Calculated properties

formula	system	functional	remark	result
amorphous phase of InGaZnO4 (270 K/ps quench)	O atom (bonded to 1 In, 2 Ga and 1 Zn; 2.77 Å from the defect) at an O vacancy holding one H (charge -1; as H on metal; the missing O was bonded to 1 In, 1 Ga and 2 Zn; nearest metals Zn at 1.7 Å, Zn at 1.8 Å, Ga at 1.8 Å, In at 2.6 Å and Zn at 3.3 Å)	HSE06 on r2SCAN geometries	such values missed their lab check; a learned potential made the glass; it may ionize in a larger cell; metals trap two of the electrons, and in HSE06 such forms are almost never as stable as charge +1	¹⁷O QCC (C_Q) -3.39 MHz
splitting of chemisorbed CH3CH2CH3 into adsorbed CH3CH2CH2 and a hydrogen adatom on Al-terminated Al3Ti(110)	-	RPBE//rev-vdW-DF2	-	apparent activation energy relative to the gas-phase reactant 2.01 eV
Ru(0001)-p(2×2)-O (θ = 1/4, hcp sites)	surface Ru atom (bonded to H and 9 Ru; 1.2 Å below the adsorbate-free surface's top heavy atom) beside intact adsorbed GaMe3, coverage 0.99 per nm²	PBEsol ΔSCF on r2SCAN+rVV10 geometries	its lab check passed, but had no case like this; at best metastable, as a reacted form is lower	Ru 3d5/2 core-electron binding energy (CEBE) from EF on a scale anchored to one measured line 279.64 eV; XPS chemical shift of Ru 3d5/2 from the substrate component -0.35 eV
a-SiO2 with OH coverage of 4.1 nm⁻²	Cl atom (in ClZr; bonded to Zr) of the adsorbed product of the step O-H* + (O)2ZrCl2* → (O)3ZrCl* + HCl (earlier: ZrCl4 binds at O-H and loses Cl as HCl, then the grafted group loses Cl as HCl to another O-H), coverage 0.69 per nm²	PBEsol ΔSCF on r2SCAN+rVV10 geometries	its lab check passed, but had no case like this; one small patch, and a learned potential made the glass; the surface is metastable, as it has a lower form; the product may have lower forms	binding energy Eb of the chlorine 2p3/2 level with respect to the vacuum level of the surface without adsorbates (calibrated to one measured line) 205.03 eV
m-hafnium dioxide	interstitial indium diffusion, path: the lowest for long-range travel within one plane, charge +3	PBEsol	a rival form or path lies close; not checked against measurements	pressure derivative of the migration barrier, dE_m/dP 10.2 Å3; slope of migration energy vs. tensile biaxial strain in the (001) plane -45 meV/%; slope of the hopping barrier versus tensile strain for uniaxial loading along [100] -67 meV/%
0.5 ML O(3-fold hollow)/Mo(110)-(2×1)	C atom (bonded to 3 H and C; C-C 1.53 Å) of intact adsorbed GaEt3, coverage 0.89 per nm²	r2SCAN+rVV10	at best metastable, as a reacted form is lower	length of the shortest carbon–hydrogen bond 1.09 angstrom; largest bond length d(C–H) 1.10 angstrom; height relative to the topmost heavy atom of the surface before adsorption 2.8 angstrom